| Compound | System | Method | Remark | O 1s XPS binding energy shift (initial-state approximation) referenced to the mean of all O sites in the defect-free film [eV] | O 1s binding energy shift without final-state effects, relative to the same atom in the absence of the defect [eV] |
|---|---|---|---|---|---|
| amorphous form of InGaZnO4 | O atom (bonded to 1 In, 1 Ga and 2 Zn; 3.43 Å from the defect) at an O vacancy holding one H (charge +1; as H on metal; the missing O was bonded to 1 Ga and 3 Zn; nearest metals Zn at 1.8 Å, Zn at 1.9 Å, Zn at 2.6 Å, Ga at 3.0 Å and In at 3.4 Å) | r2SCAN | not checked against measurements; a learned potential made the glass; without the cell's charged background, about 0.2 eV higher per unit of positive charge; with the core hole its sign may differ | 0.73 | 0.02 |
| In-Ga-O in the amorphous phase (In:Ga at. ratio 1:1) | O atom (bonded to 3 Ga; 2.72 Å from the defect) at an O vacancy holding two H (charge 0; as two H on metals; the missing O was bonded to 1 In and 2 Ga; nearest metals Ga at 1.9 Å, Ga at 2.0 Å, In at 2.2 Å, In at 3.2 Å and Ga at 3.2 Å) | r2SCAN | not checked against measurements; a learned potential made the glass; with the core hole its sign may differ | 0.24 | -0.12 |
| amorphous In-Ga-Zn-O (In:Ga:Zn = 1:1:2) | O atom (bonded to 3 In and 1 Zn; 2.59 Å from the defect) at interstitial H (charge +1; as a hydroxyl; nearest metals Zn at 2.3 Å, In at 2.6 Å, In at 2.8 Å, Ga at 2.8 Å and Zn at 3.3 Å) | r2SCAN | not checked against measurements; a learned potential made the glass; without the cell's charged background, about 0.2 eV higher per unit of positive charge; with the core hole its sign may differ | 0.36 | 0.11 |
| amorphous In-Ga-Zn oxide (In:Ga:Zn = 3:1:1) | O atom (bonded to 1 In and 3 Zn; to 1 In and 2 Zn without the defect; 2.68 Å from the defect) at interstitial H (charge +1; as a hydroxyl; nearest metals Zn at 2.5 Å, In at 2.7 Å, Zn at 2.7 Å, In at 2.8 Å and Zn at 2.8 Å) | r2SCAN | not checked against measurements; a learned potential made the glass; without the cell's charged background, about 0.2 eV higher per unit of positive charge; with the core hole its sign may differ | -0.09 | 0.20 |
| amorphous form of In2O3 | O atom (bonded to 4 In; 3.64 Å from the defect) at an O vacancy (charge +2; the missing O was bonded to 3 In; nearest metals In at 2.4 Å, In at 2.6 Å, In at 2.8 Å, In at 3.8 Å and In at 3.9 Å) | r2SCAN | not checked against measurements; a learned potential made the glass; without the cell's charged background, about 0.2 eV higher per unit of positive charge; with the core hole its sign may differ | -0.17 | -0.04 |
| amorphous form of Ga2O3 | O atom (bonded to 3 Ga; 2.32 Å from the defect) at interstitial H (charge +1; as a hydroxyl; nearest metals Ga at 2.3 Å, Ga at 2.4 Å, Ga at 2.5 Å, Ga at 2.7 Å and Ga at 3.1 Å) | r2SCAN | not checked against measurements; a learned potential made the glass; without the cell's charged background, about 0.2 eV higher per unit of positive charge; with the core hole its sign may differ | 0.43 | -0.11 |
| amorphous In-Ga-Zn-O (In:Ga:Zn = 5:1:3) | O atom (bonded to 1 In, 2 Ga and 1 Zn; 2.77 Å from the defect) at an O vacancy holding one H (charge +1; as H on metal; the missing O was bonded to 1 Ga and 2 Zn; nearest metals Ga at 1.9 Å, Zn at 2.0 Å, Zn at 2.3 Å, In at 3.0 Å and Ga at 3.4 Å) | r2SCAN | not checked against measurements; a learned potential made the glass; without the cell's charged background, about 0.2 eV higher per unit of positive charge; with the core hole its sign may differ | 1.20 | 0.12 |
| amorphous In-Ga-Zn-O (In:Ga:Zn = 2:1:1) | O atom (bonded to 3 In and 1 Ga; 3.69 Å from the defect) at interstitial H (charge +1; as a hydroxyl; nearest metals Ga at 2.5 Å, In at 2.7 Å, In at 3.0 Å, In at 3.3 Å and Zn at 3.5 Å) | r2SCAN | not checked against measurements; a learned potential made the glass; without the cell's charged background, about 0.2 eV higher per unit of positive charge; with the core hole its sign may differ | 0.26 | 0.06 |